Y2CuTe, (010) slab, about 11 Å thick (on the ordered crystal's own axes), with S for the outermost Te by HSE06 => work function φ 2.68 eV
monoclinic In5GaP4Sb2 [Cm], neutral In vacancy (site 1 of 5), 36-atom cell, from the pure elements by HSE06 (remark: doubtful: it includes the strain energy of another functional's geometry) => energy of formation 2.34 eV
MgLa2Pt3Zn4 [P-4m2], neutral Zn interstitial, 30-atom cell by r2SCAN+SOC => density of states within about 0.4 eV of the Fermi energy 0.486 states/eV per atom
cubic copper(I) tetracyanoborate [P-43m], N-site Al, 1 in 16 by vdW-DF-C09 => net spin magnetic moment per cell 2 μ_B, maximum local spin moment 1.549 μ_B